N12-SX gives Al2Ga2NAs3 (space group P-4m2) ((001) plane strained biaxially by +1.5%) a strong optical absorption onset E_onset at 10 μm⁻¹ of 2.226 eV, an optical reflectance for 589 nm light of 30.86 %, a n(589 nm) of 3.476, an extinction coefficient κ (λ = 589 nm) of 0.273, a n(193 nm) of 2.071 and an extinction coefficient κ (λ = 193 nm) of 2.979. HISS predicts that Ni2MgTe3 (space group P6_322) ((0001) plane strained biaxially by -0.8%) has a computed VBM–CBM gap of 0.00 eV.